First-principles data

## alpha-Al2O3 [R-3c], Hf-Hf pair (Hf(Al)–Hf(Al)), charge +1, spin 1/2, about D3 symmetry, nucleus: Al with 6 O at 1.81 to 2.00 Å, 2.92 Å from the atom with the most spin, mean of 6 alike
hybrid DFT (HSE06) results
²⁷Al CQ: 2.48 MHz
electric field gradient asymmetry parameter: 0.71
spin density integrated over the atom's Voronoi cell: 0.002 electrons
integrated d spin density inside the atomic PAW sphere: 0.001 electrons